Calculated properties

HSE06 run on pyrite-type CuSe2, r2SCAN-optimized geometry finished: specific Sharvin conductance, (001) plane = 0.468 ×10¹⁵ S/m², specific Sharvin conductance, (110) plane = 0.487 ×10¹⁵ S/m², specific Sharvin conductance, (111) plane = 0.511 ×10¹⁵ S/m²
HSE06 run on Na2HgPb in Cmcm, r2SCAN-relaxed structure, c < b < a finished: specific Sharvin conductance, (001) plane = 0.156 ×10¹⁵ S/m², specific Sharvin conductance, (100) plane = 0.0567 ×10¹⁵ S/m², specific Sharvin conductance, (010) plane = 0.145 ×10¹⁵ S/m², specific Sharvin conductance, (110) plane = 0.124 ×10¹⁵ S/m², specific Sharvin conductance, (101) plane = 0.137 ×10¹⁵ S/m², specific Sharvin conductance, (011) plane = 0.144 ×10¹⁵ S/m²
r2SCAN run on HfPtSi in Pnma, r2SCAN structure, axes b < a < c (remark: its Fermi surface is small, so slight doping could change this greatly) finished: specific Sharvin conductance, (001) plane = 0.0413 ×10¹⁵ S/m², specific Sharvin conductance, (100) plane = 0.0397 ×10¹⁵ S/m², specific Sharvin conductance, (010) plane = 0.0586 ×10¹⁵ S/m², specific Sharvin conductance, (110) plane = 0.0558 ×10¹⁵ S/m², specific Sharvin conductance, (101) plane = 0.0408 ×10¹⁵ S/m², specific Sharvin conductance, (011) plane = 0.0556 ×10¹⁵ S/m²
TASK run on FeB-type TiSi in Pnma (remark: not checked against measurements) finished: specific Sharvin conductance, (111) plane = 0.239 ×10¹⁵ S/m², average Sharvin conductance per unit area over all plane orientations = 0.236 ×10¹⁵ S/m²